DFT results

Formula  Space group  System  Method  Result
Cu2GeTe3  Cm  -  hybrid DFT (HSE06)  density of states within about 0.4 eV of the Fermi level 0.092 states/eV per atom
Pt5NiAs  Pmmm  P substituting for As, 1 in 4  DFT-PBEsol  density of states within about 0.4 eV of the Fermi level 1.082 states/eV per atom; net spin moment of the cell 0.000 μB; largest spin moment on one atom 0.755 μB
Co3 N1  P6<sub>3</sub>22  Zn dopant on a Co site, 1 in 18  BEEF-vdW  density of states within about 0.4 eV of the Fermi level 1.171 states/eV per atom; spin polarisation near the Fermi level -46.82 %; net spin moment of the cell 13.67 μB; largest spin moment on one atom 1.003 μB
ordered Zr<sub>0.5</sub>Ti<sub>0.5</sub>Se<sub>2</sub>  P2/m  W dopant on a Ti site, 1 in 4  optB86b-vdW  density of states within about 0.4 eV of the Fermi level 0.421 states/eV per atom
Cu2 Ge1 Sn1 Y2  P3m1  neutral vacancy on the Sn sublattice, 24-atom cell  DFT (LDA)  density of states within about 0.4 eV of the Fermi level 0.391 states/eV per atom
Ba1 P2 Rh1 Ru1  I-4m2  -  r²SCAN+SOC  density of states within about 0.4 eV of the Fermi level 0.360 states/eV per atom
Nb4InGaB2  P-6m2  -  OFR2  density of states within about 0.4 eV of the Fermi level 0.336 states/eV per atom
Ag6 Pd7  R-3m  -  TM  density of states within about 0.4 eV of the Fermi level 0.605 states/eV per atom